Simulation summary

formula; method; remark; result
monoclinic MgWO4(010)/trigonal Mg4Ta2O9(0001); r2SCAN+rVV10; -; "interfacial work of separation 1.08 J m-2; minimum distance across the interface d_min 2.01 Å; interface dipole (ID) 0.758 eV"
tetragonal Ti2N(210)/cubic ZnS(110); r2SCAN+rVV10; this method failed a lab check: work of separation; interfacial work of separation 2.24 J m-2
face-centered cubic Au(111)/orthorhombic YF3(010); r2SCAN+rVV10; this method failed a lab check: work of separation; interfacial work of separation 0.382 J m-2
hexagonal Al5C3N(0001)/orthorhombic ScAlN2(100) [wurtzite (11-20)]; r2SCAN+rVV10; -; "interfacial work of separation 1.60 J m-2; minimum distance across the interface d_min 1.93 Å; interface dipole (ID) 1.22 eV"
Pnma MoO3(100) on I4/m Ba2CaWO6(110); r2SCAN+rVV10; -; "interfacial work of separation 0.579 J m-2; minimum distance across the interface d_min 2.70 Å; interface dipole (ID) 2.69 eV"
cubic CdF2(110)/tetragonal Ga2AsP(001) [zincblende (100)], coincidence cell 4; r2SCAN+rVV10; -; "interfacial work of separation 1.38 J m-2; minimum distance across the interface d_min 1.89 Å; interface dipole (ID) -0.581 eV"
antifluorite K2Te(111)/P-AuBr(001); r2SCAN+rVV10; -; "interfacial work of separation 0.220 J m-2; minimum distance across the interface d_min 3.23 Å; interface dipole (ID) -0.845 eV"
P63/mmc C(0001) on P4/nmm Ta2Se(001); r2SCAN+rVV10; -; "interfacial work of separation 0.399 J m-2; minimum distance across the interface d_min 3.37 Å; work function difference (C minus Ta2Se) 0.596 eV"
Ir(001) in contact with Sr-terminated SrZrO3(010) (orthorhombic perovskite type); r2SCAN+rVV10; this method failed a lab check: a work of adhesion's change between two substrates; "interfacial work of separation 1.41 J m-2; adhesion work (no more than twice the surface energy of the metal) 1.41 J m-2; contact angle θ 127 °"
Pna21 BeSiN2(100) on Pnma SnSe(100); r2SCAN+rVV10; -; "interfacial work of separation 1.38 J m-2; minimum distance across the interface d_min 2.17 Å; interface dipole (ID) 0.888 eV"
B1 NaI(100)/rhombohedral NaInSe2(10-14); r2SCAN+rVV10; -; "interfacial work of separation 0.222 J m-2; minimum distance across the interface d_min 3.10 Å; interface dipole (ID) 0.0111 eV"
PuBr3-type DyCl3(010)/tetragonal Bi2O2Se(103); r2SCAN+rVV10; -; "interfacial work of separation 0.285 J m-2; minimum distance across the interface d_min 3.40 Å; interface dipole (ID) -0.0989 eV"
rhombohedral RbLuS2(10-14)/tetragonal Sm2O2Te(103); r2SCAN+rVV10; -; "interfacial work of separation 1.24 J m-2; minimum distance across the interface d_min 2.15 Å; interface dipole (ID) -0.626 eV"
B1 CdO(100)/trigonal La2O3(0001); r2SCAN+rVV10; -; "interfacial work of separation 1.13 J m-2; minimum distance across the interface d_min 2.28 Å; interface dipole (ID) 0.0253 eV"
tetragonal Ga2AsP(112) [zincblende (110)]/orthorhombic Bi2SiO5(110); r2SCAN+rVV10; -; "interfacial work of separation 1.24 J m-2; minimum distance across the interface d_min 1.89 Å; interface dipole (ID) 1.82 eV"
cubic SrF2(111)/cubic BeS(100), coincidence cell 3; r2SCAN+rVV10; -; "interfacial work of separation 0.968 J m-2; minimum distance across the interface d_min 1.54 Å; interface dipole (ID) -1.83 eV"
Fm-3m BaF2(111) on Pnma GaO2H(100), fit 2; r2SCAN+rVV10; -; "interfacial work of separation 0.581 J m-2; minimum distance across the interface d_min 1.73 Å; interface dipole (ID) -1.52 eV"
rhombohedral LaAlO3(0001)/TiO2(101) (P42/mnm); r2SCAN+rVV10; -; "interfacial work of separation 1.91 J m-2; minimum distance across the interface d_min 1.88 Å; interface dipole (ID) -1.06 eV"
cubic MgS(100)/orthorhombic CdP2(100); r2SCAN+rVV10; -; "interfacial work of separation 0.557 J m-2; minimum distance across the interface d_min 2.72 Å; interface dipole (ID) -0.318 eV"
C49 ZrSi2(021)/cubic ZnS(110); r2SCAN+rVV10; this method failed a lab check: work of separation; interfacial work of separation 1.12 J m-2
P-3m1 CaMg2N2(0001) on P63/mmc BN(0001); r2SCAN+rVV10; -; "interfacial work of separation 0.325 J m-2; minimum distance across the interface d_min 2.99 Å; interface dipole (ID) 0.706 eV"
hexagonal BN(0001)/rhombohedral RbLaO2(10-14), coincidence cell 2; r2SCAN+rVV10; -; "interfacial work of separation 0.350 J m-2; minimum distance across the interface d_min 3.25 Å; interface dipole (ID) -0.0440 eV"
Fm-3m PbSe(100) on P4/nmm SnO(001); r2SCAN+rVV10; -; "interfacial work of separation 0.327 J m-2; minimum distance across the interface d_min 3.53 Å; interface dipole (ID) 0.157 eV"
cubic CaF2(111)/trigonal HfSe2(0001); r2SCAN+rVV10; -; "interfacial work of separation 0.296 J m-2; minimum distance across the interface d_min 3.38 Å; interface dipole (ID) 0.258 eV"